Relaxed structures from a DFT study of the reaction RuCp2* → Ru(cyclo[CCHCHCHCH])(Cp)* + H* on Ru(10-15) precovered with 8.9 O per nm²

They can include metastable forms and reference structures, such as a clean host or a free molecule. Learned potentials proposed many of the starting structures, and made any amorphous part.

A slab (O15Ru100), relaxed in rev-vdW-DF2 with the first 50 atoms held:
115
Lattice="14.2115 0 0 -6.4626 11.9131 0 0 0 25" pbc="T T F"
Ru 7.378 0.919 6
Ru 6.086 3.301 6
Ru 4.793 5.684 6
Ru 3.501 8.067 6
Ru 2.208 10.449 6
Ru 0.273 0.148 6.134
Ru -1.02 2.53 6.134
Ru -2.312 4.913 6.134
Ru -3.605 7.296 6.134
Ru -4.897 9.678 6.134
Ru 4.793 1.058 6.803
Ru 3.501 3.441 6.803
Ru 2.208 5.824 6.803
Ru 0.916 8.206 6.803
Ru -0.377 10.589 6.803
Ru 11.899 0.287 6.937
Ru 10.607 2.67 6.937
Ru 9.314 5.053 6.937
Ru 8.022 7.435 6.937
Ru 6.729 9.818 6.937
Ru 2.208 1.198 7.607
Ru 0.916 3.581 7.607
Ru -0.377 5.963 7.607
Ru -1.669 8.346 7.607
Ru -2.962 10.729 7.607
Ru 9.314 0.427 7.741
Ru 8.022 2.81 7.741
Ru 6.729 5.192 7.741
Ru 5.437 7.575 7.741
Ru 4.144 9.957 7.741
Ru -0.377 1.338 8.411
Ru -1.669 3.72 8.411
Ru -2.962 6.103 8.411
Ru -4.254 8.485 8.411
Ru -5.547 10.868 8.411
Ru 6.729 0.567 8.544
Ru 5.437 2.949 8.544
Ru 4.144 5.332 8.544
Ru 2.852 7.714 8.544
Ru 1.559 10.097 8.544
Ru 11.25 1.477 9.214
Ru 9.957 3.86 9.214
Ru 8.665 6.242 9.214
Ru 7.372 8.625 9.214
Ru 6.08 11.008 9.214
Ru 4.144 0.706 9.348
Ru 2.852 3.089 9.348
Ru 1.559 5.471 9.348
Ru 0.267 7.854 9.348
Ru -1.026 10.237 9.348
Ru 8.692 1.624 10.003
Ru 7.386 4.005 9.99
Ru 6.087 6.394 9.976
Ru 4.803 8.779 9.998
Ru 3.49 11.136 9.961
Ru 1.536 0.849 10.129
Ru 0.26 3.217 10.13
Ru -2.342 7.988 10.132
Ru -3.616 10.352 10.135
Ru -1.032 5.611 10.165
Ru 6.039 1.742 10.839
Ru 4.771 4.138 10.809
Ru 3.497 6.52 10.821
Ru 2.202 8.906 10.827
Ru 0.901 11.267 10.82
Ru 13.19 0.98 10.914
Ru 11.871 3.345 10.908
Ru 10.581 5.738 10.901
Ru 9.279 8.123 10.918
Ru 7.985 10.504 10.921
Ru 0.828 6.615 11.583
Ru 10.606 1.162 11.735
Ru 3.536 1.91 11.661
Ru 9.288 3.492 11.735
Ru 2.231 4.306 11.69
Ru 7.989 5.879 11.721
Ru 6.652 8.269 11.74
Ru -0.367 9.046 11.686
Ru 5.433 10.621 11.749
Ru -1.644 11.454 11.656
Ru 7.992 1.345 12.442
Ru 6.788 3.621 12.438
Ru -0.459 4.43 12.447
Ru -1.712 6.74 12.44
Ru -4.323 11.537 12.409
Ru 0.874 2.01 12.524
Ru 5.489 6.013 12.494
Ru -3.048 9.156 12.51
Ru 4.188 8.383 12.551
Ru 2.836 10.825 12.564
Ru 11.205 4.527 13.137
Ru 9.86 6.875 13.142
Ru 8.514 9.347 13.125
Ru 7.386 11.62 13.14
Ru 12.504 2.2 13.173
O 4.511 11.722 13.18
O 2.557 1.355 13.314
O 1.221 3.839 13.326
Ru 4.297 3.938 13.335
O -1.322 8.462 13.326
O -2.662 10.923 13.298
Ru 0.448 10.963 13.333
Ru 5.586 1.489 13.38
Ru 3.131 6.164 13.465
O 1.273 6.84 13.528
Ru 1.683 8.769 13.462
O -2.775 6.223 14.138
O -4.214 8.619 14.137
O -0.177 1.356 14.165
O -1.438 3.885 14.177
O 3.431 8.025 14.349
O 4.785 5.632 14.361
O 2.082 10.41 14.405
O 6.191 0.198 14.648
O 4.835 2.694 14.646
